Calculated properties

Task: estimate the ωB97M-V//ωB97X-D3(BJ) result for the SnH + O channel of gas-phase Sn(O)H dissociation (remark: not checked against measurements).
Answer: bond dissociation energy at 0 K 3.52 eV

Q: What does rev-vdW-DF2 give for the splitting of surface-bound BF into adsorbed boron and fluorine atoms on Mo(321)?
A: The B-F distance in the transition state (breaking bond) is 1.92 Å, the magnitude of the transition state's imaginary frequency (rigid slab) is 284 cm-1, the net Bader charge on the adsorbate in the transition state is -1.11 e and the zero-point correction to the forward barrier is -0.03 eV.

Task: estimate the PBE0-D3(BJ) result for the gas-phase reaction TiH(OtBu)3 → Ti(OtBu)2 + tBuOH.
Answer: magnitude of the transition state's imaginary frequency 1169 cm-1, Ti-H distance in the transition state (breaking bond) 1.865 Å, Ti-O distance in the transition state (breaking bond) 1.937 Å and O-H distance in the transition state (forming bond) 1.180 Å

Task: estimate the PBEsol ΔSCF on r2SCAN+rVV10 geometries result for a Cl atom (in C2H6ClSi; bonded to Si; accepting an H bond from N) of the adsorbed product of the step N-H* + SiMe3Cl → N-SiMe2Cl* + CH4 on β-Si3N4(0001) (6.0 NH2/nm², 6.0 NH/nm²) (surface coverage 0.67 nm⁻²) (remark: not checked against measurements; the product may have lower forms).
Answer: core-level Cl 2p3/2 binding-energy shift (relative to Cl bonded to Si in gaseous SiMe3Cl) -1.60 eV